Calculated properties

isolated Ni adatom at the B-type step (triangular microfacet) on Au(111) by r²SCAN+rVV10 (remark: the adatom is metastable, as it's lower once it enters or rearranges the surface) -> ΔE(terrace → step foot) -0.711 eV
single Fe adatom at a densely packed step edge of Mo(110) by GGA-PBEsol -> ΔE(terrace → step foot) -0.542 eV
one Pd adatom at the A step of Co(0001), the step with a square microfacet by RPBE -> ΔE(terrace → step foot) -0.754 eV
one Ir adatom at the A step of Al(111), the step with a square microfacet by r²SCAN+rVV10 (remark: the adatom is metastable, as it's lower once it enters or rearranges the surface) -> ΔE(terrace → step foot) -1.615 eV
one Mg adatom at the A step of Ru(0001), the step with a square microfacet by RPBE -> ΔE(terrace → step foot) -0.743 eV